Computed values

At the HSEsol level, rhombohedral AlZnPS (R3m) shows a formation energy of -0.83 eV/atom.
At the HSE06 level, LaN2 (C2/c) shows a formation energy of -0.81 eV/atom.
According to r2SCAN, LiPu4Ir3 (Im-3m) has a formation energy of -0.48 eV/atom.
At the r2SCANh level, triclinic HgAg2GeTeS3 (P1) shows a formation energy of -0.27 eV/atom.
According to r2SCAN, La3BiO6 (Ia-3) has a formation energy of -3.06 eV/atom.
At the r2SCAN level, rock-salt YSb (Fm-3m) shows a formation energy of -1.40 eV/atom. In the lab, it shows a formation enthalpy of -50 kcal/mol (NaCl type).
According to HSE06, rhombohedral AlCdSbSe (R3m) has a formation energy of -0.55 eV/atom.
At the OFR2 level, rhombohedral Mo2TaTi2 (R-3m) shows a formation energy of -0.14 eV/atom.